Simulation summary

When a neutral selenium-on-tungsten antisite defect (Se_W) (site 1 of 2) in MoW₂NbSe₈ in Pmm2 (24-atom simulation cell) is calculated with GGA-PBE, the mean density of states in a window of roughly ±0.4 eV centred on EF is 0.447 states/eV per atom.